Computed values

orthorhombic TaNbGe(001) slab [Pnma, #62], 8.4 Å thick film; BEEF-vdW; work function 4.49 eV
tetragonal Rh5Zn4Si(101) slab [P4/mmm, #123], 5.8 Å thick film; PBEsol; work function 4.45 eV
ScNiC2, slab cut parallel to the (100) plane, approximately 8 Å thick, with Cu on the outermost Ni sites; LDA (remark: doubtful); work function 4.04 eV
tetragonal Pt4Cu(110) slab [I4/m, #87], 8.6 Å thick film; v2-sregTM; work function 5.42 eV
ordered Zr0.5Ti0.5Pd, slab cut parallel to the (110) plane, ~13 Å thick, indexed on the ordered crystal's axes, outermost Pd replaced by Zn; vdW-DF-cx; work function 3.33 eV
tetragonal Ti2TaMn3(110) slab [P4/mmm, #123], 8.4 Å thick film; N12; work function 4.34 eV
monoclinic Cu6Zn5Ge(001) slab [P2/m, #10], 12.7 Å thick film; vdW-DF3-opt1; work function 4.88 eV
tetragonal SrCa2Zn2(100) slab [I4/mmm, #139], 7.4 Å thick film; r2SCAN; work function 2.66 eV